Calculated properties

Crystal  Space group  Theory  Result
trigonal Ti2VCo3  #164  r2SCAN  mean atomic volume 12.9 Å³ per atom
monoclinic Mg3In4Bi  #12  r2SCAN  reflectance at 450 nm 83 %; reflectance at 550 nm 83 %; reflectance at 633 nm 84 %; reflectance at 650 nm 85 %
monoclinic ScCr2Te4  #12  r²SCAN+rVV10  worst-axis resistivity scaling figure of merit ρ_0 × λ 68.5 ×10⁻¹⁶ Ω m²; spin polarization of the current 100 %
cubic Sr2Ca6IrAu  #225  r2SCAN  DOS at E_F 0.64 per eV per atom
rhombohedral RbRu(NH3)6(ClO4)2Cl2  #148  HSE06  theoretical band gap 2.78 eV
tetragonal VPd9Bi2  #123  r2SCAN  ΔE_f -0.23 eV/atom
rhombohedral VS2  #166  r²SCAN+rVV10  worst-axis resistivity scaling figure of merit ρ_0 × λ 651 ×10⁻¹⁶ Ω m²; spin polarization of the current -40 %
UPdGa5  P4/mmm  r2SCAN  ΔE_f -0.46 eV/atom
hexagonal ZrCoP  #194  r2SCAN  ε_1 at 633 nm 1.2; imaginary permittivity ε″ at 633 nm 14
SrZnPBr  R-3m  r²SCAN+rVV10  3d-projected electron count per Zn site in the occupied bands 10; centre of gravity of the occupied Zn 3d states with respect to the top of the valence band -6.84 eV; 3p-projected electron count per P site in the occupied bands 4.8; centre of gravity of the occupied P 3p states with respect to the top of the valence band -2.25 eV; 4p-projected electron count per Br site in the occupied bands 5.7; centre of gravity of the occupied Br 4p states with respect to the top of the valence band -2.99 eV
rhombohedral Cs4SrMg3F12  #166  r2SCAN  5p-projected electron count per Cs site in the occupied bands 5.9; centre of gravity of the occupied Cs 5p states with respect to the top of the valence band -4.45 eV; 2p-projected electron count per F site in the occupied bands 5.8; centre of gravity of the occupied F 2p states with respect to the top of the valence band -0.93 eV
orthorhombic TiRh6Al5  #65  r2SCAN  Ti 3d PDOS at E_F (states/eV/Ti atom) 0.74; Rh 4d PDOS at E_F (states/eV/Rh atom) 0.47; Al 3p PDOS at E_F (states/eV/Al atom) 0.18
monoclinic Sr4Rh2Zn3  #12  r2SCAN  ħω_p 2.94 eV; rms band velocity at the Fermi level 4.02 ×10⁵ m/s; figure of merit ρ_0λ 24.7 ×10⁻¹⁶ Ω m²; minimum unscreened plasma frequency 2.44 eV; maximum plasma energy ħω_p 3.25 eV; resistivity × MFP along the best axis 21.2 ×10⁻¹⁶ Ω m²
monoclinic Ca2ZrMoO6  #14  r²SCAN+U  V_zz(Ca) -2.24 ×10²¹ V/m²; asymmetry parameter η of the Ca EFG tensor 0.30; size of the Ca NMR quadrupolar coupling C_Q 2.21 MHz; maximum calcium nuclear quadrupole resonance (NQR) frequency 0.468 MHz; V_zz(Zr) -5.67 ×10²¹ V/m²; asymmetry parameter η of the Zr EFG tensor 0.53
tetragonal Cu3AuZn4  #123  r2SCAN  nearest-neighbour bond length d(Cu–Zn) 2.56 angstrom; nearest-neighbour bond length d(Au–Zn) 2.69 angstrom
tetragonal LaCrMnC2  #119  r2SCAN  average volume of lanthanum atoms by Bader partitioning 20.2 Å³; average volume of chromium atoms by Bader partitioning 9.2 Å³; average volume of manganese atoms by Bader partitioning 9.8 Å³; average volume of carbon atoms by Bader partitioning 13.3 Å³